According to r2SCAN, an In atom (bonded to 5 O; 3.91 Å from the defect) at interstitial H (charge -1; as H on metal; nearest metals Zn at 1.7 Å, In at 2.1 Å, In at 3.0 Å, Zn at 3.3 Å and In at 3.9 Å) in amorphous oxide of In and Zn in the atomic ratio 2:1 (remark: such values missed their lab check, which had only other elements; a learned potential made the glass; usually not the lowest form at this charge) has an indium-115 quadrupolar coupling C_Q of -172 MHz and a quadrupole asymmetry parameter η of 0.29.